Task: estimate the r2SCAN+U result for SnMn₂Sr₂O₈ [#12].
Answer: 11 component of the elastic stiffness tensor in Voigt notation 185 GPa, 12 component of the elastic stiffness tensor in Voigt notation 62.3 GPa, 13 component of the elastic stiffness tensor in Voigt notation 102 GPa, 22 component of the elastic stiffness tensor in Voigt notation 208 GPa, 23 component of the elastic stiffness tensor in Voigt notation 98.9 GPa and 33 component of the elastic stiffness tensor in Voigt notation 256 GPa

Task: estimate the DFT (r2SCAN) result for In₄AuNi₂ [#166].
Answer: 11 component of the elastic stiffness tensor in Voigt notation 116 GPa, 12 component of the elastic stiffness tensor in Voigt notation 76.8 GPa, 13 component of the elastic stiffness tensor in Voigt notation 77.4 GPa, 33 component of the elastic stiffness tensor in Voigt notation 138 GPa, 44 component of the elastic stiffness tensor in Voigt notation 41.6 GPa and 14 component of the elastic stiffness tensor in Voigt notation -4.3 GPa

Task: estimate the DFT (r2SCAN) result for PdPt3Sb8 [R-3].
Answer: 11 component of the elastic stiffness tensor in Voigt notation 187 GPa, 12 component of the elastic stiffness tensor in Voigt notation 64.9 GPa, 13 component of the elastic stiffness tensor in Voigt notation 80.7 GPa, 33 component of the elastic stiffness tensor in Voigt notation 174 GPa, 44 component of the elastic stiffness tensor in Voigt notation 72.2 GPa and 14 component of the elastic stiffness tensor in Voigt notation 17.3 GPa

Task: estimate the DFT (r2SCAN) result for TiCrAgS₄ [#8].
Answer: 46 component of the elastic stiffness tensor in Voigt notation -10.6 GPa

Q: What does DFT (r2SCAN) give for Ti2Pd3In [P-3m1]?
A: The 11 component of the elastic stiffness tensor in Voigt notation is 230 GPa, the 12 component of the elastic stiffness tensor in Voigt notation is 138 GPa, the 13 component of the elastic stiffness tensor in Voigt notation is 108 GPa, the 33 component of the elastic stiffness tensor in Voigt notation is 210 GPa, the 44 component of the elastic stiffness tensor in Voigt notation is 23.7 GPa and the 14 component of the elastic stiffness tensor in Voigt notation is 15.3 GPa.

Q: What does DFT (r2SCAN) give for alpha-YDS [#2]?
A: The 11 component of the elastic stiffness tensor in Voigt notation is 245 GPa, the 12 component of the elastic stiffness tensor in Voigt notation is 83.7 GPa, the 13 component of the elastic stiffness tensor in Voigt notation is 111 GPa, the 22 component of the elastic stiffness tensor in Voigt notation is 270 GPa, the 23 component of the elastic stiffness tensor in Voigt notation is 67.7 GPa and the 33 component of the elastic stiffness tensor in Voigt notation is 217 GPa.

Q: What does DFT (r2SCAN) give for Ti5Co4Ni [P4/mmm]?
A: The 11 component of the elastic stiffness tensor in Voigt notation is 257 GPa, the 12 component of the elastic stiffness tensor in Voigt notation is 115 GPa, the 13 component of the elastic stiffness tensor in Voigt notation is 109 GPa, the 33 component of the elastic stiffness tensor in Voigt notation is 276 GPa, the 44 component of the elastic stiffness tensor in Voigt notation is 79.0 GPa and the 66 component of the elastic stiffness tensor in Voigt notation is 80.9 GPa.

Q: What does r2SCAN+rVV10 give for full-Heusler BiAuSr₂?
A: The 11 component of the elastic stiffness tensor in Voigt notation is 85.9 GPa, the 12 component of the elastic stiffness tensor in Voigt notation is 18.2 GPa and the 44 component of the elastic stiffness tensor in Voigt notation is 18.4 GPa.

Task: estimate the DFT (r2SCAN) result for Ru₃Sc₂Si₄ [#15].
Answer: 11 component of the elastic stiffness tensor in Voigt notation 298 GPa, 12 component of the elastic stiffness tensor in Voigt notation 101 GPa, 13 component of the elastic stiffness tensor in Voigt notation 112 GPa, 22 component of the elastic stiffness tensor in Voigt notation 347 GPa, 23 component of the elastic stiffness tensor in Voigt notation 113 GPa and 33 component of the elastic stiffness tensor in Voigt notation 356 GPa

Task: estimate the r2SCAN+U result for SrTi₃B₄O₁₂ [#5].
Answer: 44 component of the elastic stiffness tensor in Voigt notation 33.5 GPa, 55 component of the elastic stiffness tensor in Voigt notation 65.5 GPa, 66 component of the elastic stiffness tensor in Voigt notation 90.0 GPa, 15 component of the elastic stiffness tensor in Voigt notation -28.7 GPa, 25 component of the elastic stiffness tensor in Voigt notation -21.9 GPa and 35 component of the elastic stiffness tensor in Voigt notation -52.1 GPa

Q: What does DFT (r2SCAN) give for Ga₂CuY [#65]?
A: The 44 component of the elastic stiffness tensor in Voigt notation is 60.1 GPa, the 55 component of the elastic stiffness tensor in Voigt notation is 53.1 GPa and the 66 component of the elastic stiffness tensor in Voigt notation is 68.2 GPa.

Q: What does DFT (r2SCAN) give for W3Ni3C [Fd-3m]?
A: The 11 component of the elastic stiffness tensor in Voigt notation is 510 GPa, the 12 component of the elastic stiffness tensor in Voigt notation is 206 GPa and the 44 component of the elastic stiffness tensor in Voigt notation is 140 GPa.